First-principles data

| formula | symmetry | system | method | remark | nonradiative electron capture barrier in the Marcus approximation, charge state +1 before capture [eV] |
|---|---|---|---|---|---|
| diamond cubic Si | Fd-3m | Bi on Si's site next to interstitial C, net spin 0 μB at charge +1 and 1 μB at charge 0, in a metastable form at charge 0 | HSE06 | other motions may carry the capture; such barriers missed their lab check, and real ones can be far lower | 0.25 |